Calculated properties

Q: What does rev-vdW-DF2 give for (CH3)2NNH2* → N(CH3)2* + NH2* on Rh(111) precovered with 6.0 Cl atoms/nm² (in-plane cell area 1.01 nm²) (remark: the layer rearranges into a higher form than its reference, and a lower one may exist)?
A: The N–N separation in the transition state of the bond undergoing scission is 2.46 Å, the absolute value of the transition-state imaginary frequency, frozen slab is 80 cm⁻¹, the q_ads(TS), net Bader charge is -0.08 e and the ZPE(TS) − ZPE(reactant state) is -0.17 eV.